Calculated properties

According to PBE, ErNi9In2 (space group #127) has an average volume per atom of 13.5 Å3/atom.